At the r2SCAN+DMFT at 600 K with no U on the anions level, VRuO4 (space group #65) (double counting: following, bands: r2scan, kelvin: 600, wavelength: 633) shows an energy gap of the paramagnetic phase in the DMFT optical-response calculation of 0.0 eV, a DMFT-calculated reflectivity R at λ = 633 nm of 36 %, an α_DMFT(λ = 633 nm) of 37.5 per μm, a DMFT optical spectral weight below 0.5 eV relative to band theory of 59 %, a DMFT solar absorptance of a flat metal surface of 62 % and a light transmittance τ_v (10 nm film, DMFT) of 58.7 %. According to r2SCAN, Lu2Sn2O7 (space group Fd-3m) has a magnetic moment per atom of 0.00 μB per atom. At the r2SCAN level, PdP4 (space group #14) shows a crystallographic density D_x of 4.50 g cm⁻³, a crystal binding energy relative to isolated atoms of 3.78 eV/atom and a DOS at the Fermi level of 0.47 per eV per atom. According to r2SCAN, the (11-2) face of Ga3RuZr2 (space group #8) has an E_surf of 1.41 J m⁻².